Formula  Case  Theory  Remark  Result
single In_Mo defect on a site 2.3 Å under the stepped (321) surface of Mo  -  rev-vdW-DF2  this method missed its lab check on pure metals  reaction energy of In-for-Mo substitution by InH<sub>3</sub> gas, with 3/2 H<sub>2</sub>(g) and solid Mo as by-products -0.82 eV; segregation energy E<sub>seg</sub> with respect to the same type of site at a depth of 4.0 Å (negative if this site is favoured) 0.24 eV
the gas-phase dissociative ionization e⁻ + Sn(vinyl)2 → Sn(vinyl) + C2H3⁺ + 2 e⁻  -  B2GP-PLYP-D3(BJ)//ωB97X-D3(BJ)  not checked against measurements  0 K thermochemical threshold energy 11.40 eV
gas-phase dissociative electron attachment e⁻ + B(OiPr)2 → B(OiPr) + OiPr⁻  -  PBE0-D3(BJ)//ωB97X-D3(BJ)  not checked against measurements  0 K thermochemical threshold energy 2.17 eV
Hf<sub>0.5</sub>Zr<sub>0.5</sub>O<sub>2</sub> with the monoclinic P21/c structure, Gd acceptors on 12.5% of the cation sublattice, O-site vacancies (3.12%) providing charge compensation  clamped to the polar phase's (111) plane at +2% biaxial strain, in its own lowest orientation, one quasi-random Hf14Zr14Gd4O62 cell  HSE06 on r2SCAN+rVV10 geometries  not checked against measurements; 4f levels left out  calculated energy gap (counting any defect levels) 5.19 eV
pseudomorphic Ni overlayer on bare θ-TaN(0001)-Ta  -  rev-vdW-DF2  the same calculation in r2SCAN+rVV10 missed its lab check on wetting; the program warned about an electronic state  binding energy per atom of the first monolayer relative to free atoms (positive = bound) 5.42 eV
the gas-phase silylation NiCl2 + Si2H6 → Ni(SiH3)Cl + SiH3Cl  -  ωB97X-D3(BJ) (ωB97X-V for some structures)  -  entropy of activation along the spin-triplet route from free reactants at 298 K (1 bar standard state) -146.9 J/(mol K); change in zero-point energy on going from the free reactants to the triplet transition state 5.0 kJ mol⁻¹
surface reaction Al(CH3)2Cl* + TiI4* ⟶ Al(CH3)2ClI* + TiI3* on the Al-terminated Al3Ti(110) slab  -  RPBE//rev-vdW-DF2  an adsorbate has partly split; close to its periodic image, so may depend on the cell's size; only an estimate, as no saddle converged  activation barrier with respect to the separately adsorbed reactants 0.36 eV
reaction [TiF<sub>2</sub>(H<sub>2</sub>O)<sub>4</sub>]⁺ + F⁻ ⇌ [TiF<sub>3</sub>(H<sub>2</sub>O)<sub>3</sub>] + H<sub>2</sub>O in aqueous solution  -  ωB97M-V/SMD//B3LYP-D4 with no outer waters  this method missed its lab check; the method's mean absolute error on like measurements is 8.1 log units  binding constant expressed as log10 K at 25 °C 16.6; standard molar Gibbs energy of reaction at 25 °C -94.9 kJ mol⁻¹
InAs (F-43m) with Sn on 3.12% of the In sites (5.6×10²⁰ cm⁻³)  periodic array of neutral dopants, at the undoped r2SCAN+rVV10 lattice, no spin-orbit coupling  HSE06 on r2SCAN geometries  not checked against measurements  number of conduction-band electrons per donor 1; calculated undoped host band gap 0.381 eV
Si<sub>32</sub>P<sub>4</sub>O<sub>74</sub> model of phosphosilicate glass with one phosphorus atom per eight silicon atoms  one H2O molecule, at one cell's lowest site, centred 2.16 Å from the nearest atom of the undisturbed glass, closest contact H to O 1.70 Å  r2SCAN+rVV10  not checked against measurements; the glass is a bond-switching model  dissolution energy (referenced to the free gas, negative if favorable) -0.60 eV; zero-point energy (ZPE) contribution to the energy of solution 0.15 eV
gallium(III) arsenide (GaAs)  Ca<sub>Ga</sub> center, charge -1  DFT-r2SCAN  -  Ca self-force constant (same in all directions) 8.0 eV/Å²
non-crystalline SiO<sub>2</sub> with 4.1 surface OH per nm²  reaction O-H* + (O)2AlMe* → (O)3Al* + CH4 (later ligand exchange; following O-H* + AlMe3 → O-AlMe2* + CH4 and then O-H* + O-AlMe2* → (O)2AlMe* + CH4; the grafted Al is bonded to two O and one OH of the surface), 1.45 nm² cell  RPBE//r2SCAN+rVV10  r2SCAN+rVV10 missed its lab check on barriers; one patch of a glass that a learned potential made  energy barrier 1.07 eV